{"formula": "+0.6%-strained GaAs with germanium doping of 2×10¹³ cm⁻³", "xc": "effective-mass theory with HSE06 parameters and dopant level", "impurity ionization energy [meV]": 25.9, "rms radius r_rms [nm]": 3.67}